Calculated properties

* ZrLiTe2 (P-3m1): DFT-r2SCAN E_f -1.12 eV per atom
* Pd4BaAs4 (I4/m): DFT-r2SCAN atomic volume 22.4 Å3/atom
* TaTl2KSe4 (I-42m): r2SCAN+rVV10 volumetric mass density 6.39 g/cm³, signed distance to the hull of all other phases (positive above) -6 meV per atom, cohesive energy 3.99 eV per atom
* AlNH2 (P3m1): r2SCAN+rVV10 theoretical E_gap 5.09 eV